Computed values

Q: What does RPBE//r2SCAN+rVV10 give for the reaction SnH4(g) → SnH3* + H* (dissociative adsorption) at the two atoms of one dimer (bare Si and bare Si) on H/Si(001)-(2×1), H-covered everywhere but the reaction site (A = 2.36 nm² per surface cell) (remark: not checked against measurements)?
A: The adsorption energy before reaction (negative if bound) is -0.10 eV and the reaction energy with the separated reactants as the zero of energy, to the product is -2.07 eV.